First-principles data

Calculations on an O atom (bonded to 1 In and 2 Zn; 2.84 Å from the defect) at an O vacancy holding one H (charge +1; as H on metal; the missing O was bonded to 1 Ga and 2 Zn; nearest metals Ga at 1.8 Å, Zn at 2.1 Å, Zn at 2.8 Å, In at 3.1 Å and Ga at 3.7 Å) in underdense amorphous InGaZnO4 of density 4.75 g/cm³ with DFT (r2SCAN) (remark: such values missed their lab check; a learned potential made the glass) yield a quadrupole coupling C_Q of ¹⁷O of 5.24 MHz and a field-gradient asymmetry η of 0.44.